Simulation summary

r²SCAN gives a Ga atom (bonded to 4 O; 2.38 Å from the defect) at interstitial H (charge +1; as a hydroxyl; nearest metals Ga at 2.4 Å, Ga at 2.5 Å, Zn at 2.7 Å, Ga at 3.0 Å and Ga at 3.1 Å) in amorphous InGaZnO4 (remark: not checked against measurements; a learned potential made the glass; without the cell's charged background, about 0.2 eV higher per unit of positive charge; with the core hole its sign may differ) an initial-state Ga 1s core-level binding energy shift relative to the Ga average in the defect-free film of 0.35 eV and a Ga 1s binding energy shift without final-state effects, relative to the same atom in the absence of the defect of 0.45 eV.